First-principles data

clean (100) surface of TiN, WF6 adsorbed on a full inhibitor layer of acetylacetone (enol) (bound by Hacac → C5H7O2* + ½ H2; 3.4 per nm²), 1.78 nm² surface unit cell, gas-phase pressure of 10 Pa | transition-state theory on optB88-vdW//r2SCAN+rVV10 (remark: not checked against measurements; each molecule is taken to wait as the bound ion; its electronic state is in doubt; the adsorbed precursor is ionized, so this holds only at about one per cell; with estimated vibrations) | lg θeq for molecular adsorption at 400 °C, with no reactions considered -3.2
diffusion of the Ni self-interstitial along the coincidence interface of NiAl(110) with Ru(0001), 8:15 surface cells in registry, relative rotation 30°, ruthenium strained by -0.2% and -2.2% | RPBE (remark: the same calculation in r2SCAN missed its lab check; an idealized interface; may depend on the cell's width) | migration energy barrier in the [1-10] direction 1.26 eV
O vacancy with added F near the amorphous HfO2/amorphous InGa3Zn2O8 interface, 1.0 angstroms inside the HfO2 (amorphous) from interface 1 | HISS (remark: one site in one model; includes a wider rearrangement of the stack; a lower structure may be missing; not checked against measurements) | binding energy of F relative to a free F atom (positive if bound), Fermi level at the VBM of amorphous InGa3Zn2O8 1.07 eV | F binding energy with EF at midgap of a-InGa3Zn2O8 (free-atom reference, positive = bound) 2.97 eV | E_bind of F (isolated-atom reference, positive = stable against loss of the atom), EF at the amorphous InGa3Zn2O8 CBM 4.88 eV
amorphous In-Ga-Zn-O (In:Ga:Zn = 3:2:1), O atom (bonded to 3 In and 1 Zn; 2.55 Å from the defect) at interstitial H (charge +1; as a hydroxyl; nearest metals In at 2.5 Å, In at 2.7 Å, In at 2.7 Å, In at 2.9 Å and Ga at 2.9 Å) | LAK on r2SCAN geometries (remark: such values missed their lab check; a learned potential made the glass) | ¹⁷O C_Q 3.18 MHz
the gas-phase reaction TaH5 + HF → TaH4F + H2 | CCSD(T)//PBE0-D3(BJ) (remark: not checked against measurements; the reactants first form a complex; the barrier from the reactants' complex may be much higher) | apparent enthalpy barrier of the single step at 298 K, relative to infinitely separated reactants -36.2 kJ/mol
perovskite SrTiO3 with 1 Mg for Sr in 4 formula units, stress-free, space group Pm, pseudocubic axes a ≤ b ≤ c | DFT-PBEsol (remark: the same calculation in PBEsol on the r2SCAN+rVV10 structure missed its lab check) | high-frequency dielectric constant along a 5.84 | ε∞ along b 5.73 | c-axis electronic dielectric constant 5.09
Ir(111)-(2×2) with 0.25 ML of O in fcc sites, O atom (in C3H5O; bonded to C, and to Ir of the surface) of reacted EtCOOH (split into C3H5O (on Ir and O) and OH (on Ir)), θ = 0.98 nm⁻² | PBEsol ΔSCF on r2SCAN+rVV10 geometries (remark: its lab check passed, but had no case like this; other products may be lower) | O 1s binding energy (referenced to the Fermi level, calibrated to one measured line) 531.25 eV
the gas-phase reaction Al(C2H5)2(dmap) → AlH(C2H5)(dmap) + C2H4, dmap: 1-dimethylamino-2-propoxide | PBE0-D3(BJ) (remark: the same calculation in ωB97M-V missed its lab check) | enthalpy of reaction at 298 K 131.9 kJ/mol | reaction entropy at 298 K and 1 bar 156 J/(mol K)
monoclinic HfO2 in P21/c, Y on Hf's site, charge +1, spin 1, about C1 symmetry, nucleus: O with 3 Hf at 2.09 to 2.25 Å and 1 O at 2.38 Å, 3.87 Å from the atom with the most spin | hybrid DFT (HSE06) (remark: a lower, rearranged state exists) | isotropic ¹⁷O hyperfine constant A_iso -24.8 MHz | electron–nuclear dipolar coupling constant T for ¹⁷O (A∥ = A_iso + 2T) -36.4 MHz | nuclear quadrupole coupling constant of ¹⁷O -7.75 MHz | nuclear quadrupole coupling asymmetry η 0.23 | local spin population from Voronoi analysis 0.458 electrons | s-projected spin magnetization within the atom's PAW sphere 0.009 electrons
methyl-functionalized amorphous SiO2 (model of SiOCH) with 2.8 Si-CH3/nm² and 1.4 OH/nm², reaction OctPO3H2 → C8H18O3P* + H* (by O-H scission, opening one of the surface's Si-O bonds; OctPO3H2 = octylphosphonic acid), 2.90 nm² surface unit cell, gas-phase pressure of 10 Pa | transition-state theory on ωB97M-V//r2SCAN+rVV10 (remark: r2SCAN+rVV10 missed its lab check on sticking probabilities; one patch of a glass that a learned potential made; the slab may have a lower form; with estimated vibrations) | base-10 logarithm of the unimolecular rate constant from the adsorbed state in s⁻¹ at 250 °C -2.0
Si3Ge:Te (P-4m2, [Te] = 7.5×10²⁰ cm⁻³, 2.08% of Si sites), ordered alloy, periodic array of neutral dopants, site beside 2 Si and 2 Ge, at the undoped r2SCAN lattice, site symmetry mm2, no spin-orbit coupling | HSE06 on r2SCAN geometries (remark: not checked against measurements; another form is close in energy, and other methods may prefer it) | EF relative to the CB edge (undoped host, rigid bands, equal number of added electrons) 0.540 eV | rigid-band density of states at the Fermi level of the undoped host at the same electron concentration 6.8e+21 per eV per cm³
amorphous In-Ga-Zn oxide (In:Ga:Zn = 10:1:1), In atom (bonded to 5 O; to 6 O without the defect; 2.53 Å from the defect) at interstitial H (charge -1; as a hydroxyl; nearest metals In at 2.5 Å, In at 2.8 Å, In at 2.8 Å, Ga at 2.8 Å and Zn at 2.9 Å) | DFT (r2SCAN) (remark: not checked against measurements; a learned potential made the glass; it may ionize in a larger cell; metals trap two of the electrons, and in HSE06 such forms are almost never as stable as charge +1; includes a lasting rearrangement of the glass; without the cell's charged background, about 0.2 eV higher per unit of positive charge; with the core hole its sign may differ) | In 1s XPS binding energy shift (initial-state approximation) referenced to the mean of all In sites in the defect-free film -0.04 eV | In 1s binding energy shift in the initial-state approximation, relative to the same atom without the defect -0.22 eV
4H-SiC in P63mc, Pd on Si's site, on the 2b site with 4 C neighbours at a mean 1.89 Å | hybrid DFT (HSE06) | closest palladium–carbon distance, charge state -1 2.07 angstrom | off-center displacement of Pd (charge state -1) 0.01 angstrom | closest palladium–carbon distance, charge state -2 2.09 angstrom | off-center displacement of Pd (charge state -2) 0.03 angstrom
gaseous GaF3(NH3) | PBE0-D3(BJ) | dipole moment 6.48 D | HOMO level -10.45 eV | computed HOMO-LUMO separation 9.12 eV | zero-point vibrational correction 119.4 kJ/mol | standard molar entropy at 298 K 351 J/(mol K) | harmonic wavenumber of the most intense infrared absorption 705 cm^-1
bare Mo(110) surface, one impact of a neutral 5 eV Cl atom, incidence: normal, aim offset: 0.1 Å from the highest Mo, impact parameters: 0.10 Å (Mo, top) and 1.47 Å (Mo, 2.1 Å below top), slab: 0 K, frame: max. force on projectile | DFT (r2SCAN) (remark: not checked against measurements; one trajectory, not a mean) | potential energy U, with U = 0 for the slab at rest and the projectile infinitely far away 3.47 eV
amorphous In-Ga-Zn oxide (In:Ga:Zn = 1:1:4), In atom (bonded to 5 O; 3.14 Å from the defect) at an O vacancy holding one H (charge +1; as H on metal; the missing O was bonded to 1 In, 1 Ga and 1 Zn; nearest metals In at 1.8 Å, Zn at 2.5 Å, Ga at 2.6 Å, In at 3.2 Å and Zn at 3.4 Å) | LAK on r2SCAN geometries (remark: such values missed their lab check, which had only other elements; a learned potential made the glass) | ¹¹⁵In nuclear quadrupole coupling constant (C_Q) 243 MHz